Computed values

formula  space group  theory  result
Ba6GaN  R-3  DFT (r2SCAN)  electrons per atom (filled shells, N 2p) 4.8; band centre from the Fermi level (filled shells, N 2p) -2.06 eV
PtSn2  Pnnm  DFT (r2SCAN)  electrons per atom (filled shells, Pt 5d) 9.0; band centre from the Fermi level (filled shells, Pt 5d) -3.64 eV; electrons per atom (filled shells, Sn 5s) 1.6; band centre from the Fermi level (filled shells, Sn 5s) -7.09 eV; electrons per atom (filled shells, Sn 5p) 2.4; band centre from the Fermi level (filled shells, Sn 5p) -3.09 eV
TaFe4Cu  F-43m  DFT (r2SCAN)  electrons per atom (filled shells, Ta 5d) 4.2; band centre from the Fermi level (filled shells, Ta 5d) -2.58 eV; electrons per atom (filled shells, Fe 3d) 6.8; band centre from the Fermi level (filled shells, Fe 3d) -2.42 eV; electrons per atom (filled shells, Cu 3d) 9.7; band centre from the Fermi level (filled shells, Cu 3d) -3.00 eV
La6Au2PN  P21/c  r2SCAN+rVV10  electrons per atom (filled shells, La 5d) 2.1; band centre from the Fermi level (filled shells, La 5d) -1.79 eV; electrons per atom (filled shells, La 4f) 0.1; band centre from the Fermi level (filled shells, La 4f) -2.03 eV; electrons per atom (filled shells, Au 5d) 9.5; band centre from the Fermi level (filled shells, Au 5d) -4.86 eV
Ho3Ga2  I4/mcm  DFT (r2SCAN)  electrons per atom (filled shells, Ho 5d) 2.0; band centre from the Fermi level (filled shells, Ho 5d) -1.64 eV; electrons per atom (filled shells, Ga 4s) 1.1; band centre from the Fermi level (filled shells, Ga 4s) -6.13 eV; electrons per atom (filled shells, Ga 4p) 2.5; band centre from the Fermi level (filled shells, Ga 4p) -1.54 eV
GaRhTaO6  P42nm  DFT (r2SCAN)  electrons per atom (filled shells, Ga 4s) 0.5; band centre from the valence band top (filled shells, Ga 4s) -6.84 eV; electrons per atom (filled shells, Ga 4p) 0.7; band centre from the valence band top (filled shells, Ga 4p) -5.08 eV; electrons per atom (filled shells, Rh 4d) 6.9; band centre from the valence band top (filled shells, Rh 4d) -3.26 eV
BiCrTe2  R-3m  r2SCAN+rVV10  electrons per atom (filled shells, Te 5s) 1.8; band centre from the Fermi level (filled shells, Te 5s) -11.54 eV; electrons per atom (filled shells, Te 5p) 4.4; band centre from the Fermi level (filled shells, Te 5p) -3.13 eV
Sc2Mg3Al3  Pm  DFT (r2SCAN)  electrons per atom (filled shells, Sc 3d) 2.2; band centre from the Fermi level (filled shells, Sc 3d) -1.42 eV; electrons per atom (filled shells, Al 3p) 2.8; band centre from the Fermi level (filled shells, Al 3p) -2.56 eV
Sc2Pt4GaSi3  P-4m2  DFT (r2SCAN)  electrons per atom (filled shells, Ga 4p) 2.4; band centre from the Fermi level (filled shells, Ga 4p) -4.34 eV; electrons per atom (filled shells, Si 3p) 3.0; band centre from the Fermi level (filled shells, Si 3p) -4.47 eV
C6H4Cl5NSTe2  P-1  r2SCAN+rVV10  electrons per atom (filled shells, Cl 3p) 5.4; band centre from the valence band top (filled shells, Cl 3p) -2.05 eV
PrDyCrN4  P21/m  DFT (r2SCAN)  electrons per atom (filled shells, Pr 5d) 1.4; band centre from the valence band top (filled shells, Pr 5d) -2.52 eV; electrons per atom (filled shells, Dy 5d) 1.4; band centre from the valence band top (filled shells, Dy 5d) -2.52 eV; electrons per atom (filled shells, Cr 3d) 4.1; band centre from the valence band top (filled shells, Cr 3d) -3.58 eV
HfTi2NiCu2Al3  Amm2  DFT (r2SCAN)  electrons per atom (filled shells, Hf 5d) 3.2; band centre from the Fermi level (filled shells, Hf 5d) -2.27 eV; electrons per atom (filled shells, Ti 3d) 2.9; band centre from the Fermi level (filled shells, Ti 3d) -1.56 eV; electrons per atom (filled shells, Ni 3d) 8.9; band centre from the Fermi level (filled shells, Ni 3d) -2.57 eV